Computed values

Task: estimate the transition-state theory on rev-vdW-DF2//r2SCAN+rVV10 (no better than guessing on published processes) result for the initial uptake of bis(cyclopentadienyl)cobalt after the inhibitor bis(dimethylamino)dimethylsilane (100 Pa; a full layer wherever it stays) on bare Cu(111) surface relative to amorphous SiO₂ with 4.1 OH nm⁻² (precursor gas at 10 Pa) (remark: this method missed its lab check on sticking probabilities; first steps on ideal surfaces, not a film's selectivity; one patch of a glass that a learned potential made; the slab has a lower form; this approach missed its lab check on selectivity; uptake on Cu(111) may be too high; uptake on SiO2 may be too high).
Answer: log10 of the uptake rate on Cu(111) over that on SiO2 (150 °C) 24.6 and log10 of the uptake rate on Cu(111) over that on SiO2 (250 °C) 19.8